Simulation summary

formula & symmetry & case & method & remark & result \\
\hline
TiN (titanium nitride) & Fm-3m & ordered Sc-for-Ti substitution (1 per 8 Ti sites), neutral Ti7ScN8 cell of symmetry Fm-3m, in tension along [100], other stresses relaxed & DFT-r2SCAN & - & relative change in volume ΔV/V$_0$ under 15% tensile strain 10.2 %; relative change in volume ΔV/V$_0$ under 17.5% tensile strain 11.9 %; relative change in volume ΔV/V$_0$ under 20% tensile strain 13.7 % \\
zinc-blende GaAs & F-43m & C on As's site next to a vacancy of As, net spin 1 μB at charge +1 and 0 μB at charge 0 & HISS & one charge is never the lowest (negative U) & generalised configuration coordinate offset ΔQ between the +1 and 0 charge states 9.25 amu^½ Å; ΔR$_{max}$ between charge states +1 and 0 0.82 Å \\
diffusion of the pair of substitutional Cl and a vacancy on N sites along the (10-12) twin boundary in WC-type TaN & - & - & RPBE & not checked against measurements; not relaxed in its magnetic state & point-defect segregation energy from bulk TaN (negative if exothermic) -4.28 eV \\
Si(100)-(2×1), with one H on each dimer atom & - & reaction Si-H* + PCl3 → Si-PCl2* + HCl (ligand exchange on a hydrogen-ended surface), 1.18 nm² cell & transition-state theory on RPBE//r²SCAN+rVV10 & not checked against measurements; a lower path may exist & lg(r/s⁻¹) per vacant site for reaction from the gas phase at 100 °C and 1 Torr -27.6; lg(r/s⁻¹) per vacant site for reaction from the gas phase at 200 °C and 1 Torr -21.4; lg(r/s⁻¹) per vacant site for reaction from the gas phase at 300 °C and 1 Torr -17.3; lg(r/s⁻¹) per vacant site for reaction from the gas phase at 400 °C and 1 Torr -14.4 \\
ordered Hf$_{0.5}$Zr$_{0.5}$O$_2$ & Pc & scandium–lanthanum complex (Sc$_\text{Hf}$–La$_\text{Zr}$), atomically ordered alloy, global-minimum geometry for each charge state q & DFT-HSE06 & not checked against measurements & Ω$_{rel}$ at q = 0 13.2 Å³; formation energy sensitivity to equibiaxial tensile strain in the (001) plane for the defect with charge 0, ∂E$_{form}$/∂ε -189 meV/%; dE_f/dε (uniaxial stress ∥ [100], tensile ε > 0, q = 0) -75 meV/% \\
amorphous indium gallium oxide with an atomic In:Ga ratio of 1:5 & - & O atom (neighbours Ga at 1.88 Å (which has 5 O), In at 2.01 Å (4 O), In at 2.09 Å (6 O)), melt-quench model no. 7, without defects, 1 eV smearing, energy calibration from the experimental ZnO peak position & LAK with a full core hole on r²SCAN geometries & not checked against measurements; a learned potential made the glass & O K-edge absorption cross section at the 1st of 6 peaks 0.41 Mb; O K-edge XAS intensity at the top of peak 2 of 6 (as a cross section) 0.74 Mb; photoabsorption cross-section σ at the 3rd of 6 O K-edge peaks 0.86 Mb; O K-edge absorption cross section at the 4th of 6 peaks 0.66 Mb; O K-edge absorption cross section at the 5th of 6 peaks 0.49 Mb; O K-edge absorption cross section at the 6th of 6 peaks 0.45 Mb \\
InGaZnO$_4$ (indium gallium zinc oxide) & P2/m & magnesium–lithium complex (Mg$_\text{Zn}$–Li$_\text{Zn}$), Ga and Zn ordered in rows, charge 0, spin 1/2, about C1 symmetry, nucleus: O with 1 Ga at 1.91 Å, 1 Li at 2.03 Å and 1 Zn at 2.03 Å, with the most spin & DFT-HSE06 & - & p-projected spin magnetization within the atom's PAW sphere 0.678 electrons \\
elementary step TiBr$_4$* → TiBr$_3$* + Br* on the Al termination of Al$_3$Ti(110) at 17.1 nm⁻² H precoverage & - & simulation cell of 1.4 nm² in the surface plane & harmonic transition-state theory on r²SCAN+rVV10//rev-vdW-DF2 & the same calculation in rev-vdW-DF2 missed its lab check on clean surfaces' barriers; the layer rearranges into a higher form than its reference, and a lower one may exist; the search may have missed a lower arrangement of the layer; may be too fast, as any rise to the separated fragments isn't counted & log10 of the forward rate constant in s⁻¹ at 200 °C 4.2; log10 of the forward rate constant in s⁻¹ at 300 °C 5.6; log10 of the forward rate constant in s⁻¹ at 400 °C 6.7 \\
single F atom with free-standing graphene containing one Stone-Wales defect & - & - & r²SCAN+rVV10 & r2SCAN+rVV10 missed the one such barrier measured; bonds of the sheet break open & relative energy ΔE at the permeation TS (vs. free atom) 3.13 eV; energy of the penetration transition state referenced to ½ F$_2$ 3.97 eV; TS energy for passing through the layer relative to the pristine-layer adatom 4.64 eV \\
molybdenum diffusion along the Σ5 (210)[001] symmetric tilt grain boundary in fcc rhodium & - & - & RPBE & the same calculation in r2SCAN missed its lab check & segregation energy relative to the most stable site in bulk Rh (negative = favourable) -0.05 eV \\
HfO$_2$(-111) (monoclinic, hydroxylated, 2.3 terminal OH nm⁻² + 2.3 bridging OH nm⁻²) & - & Zr atom (in C9H17N2Zr; bonded to 2 N and 5 C, and to 2 O of the surface) of the adsorbed product of the step O-H* + ZrCp(NMe2)3 → O-Zr(C5H5)(NMe2)2* + HNMe2, areal coverage of 0.76 per square nanometer & PBEsol ΔSCF on r²SCAN+rVV10 geometries & its lab check passed, but had no case like this; its calibration, in a metal, may not carry over; the product may have lower forms; less sure for a transition metal in a compound & Zr 3d5/2 binding energy (referenced to the vacuum level of the adsorbate-free surface, calibrated to one measured line) 185.81 eV \\
amorphous indium gallium oxide with an atomic In:Ga ratio of 3:1 & - & O atom (bonded to 3 In at 2.02 to 2.26 Å), pristine, quenched model 6 & LAK on r²SCAN geometries & such values missed their lab check; a learned potential made the glass & ¹⁷O QCC (C_Q) 4.86 MHz \\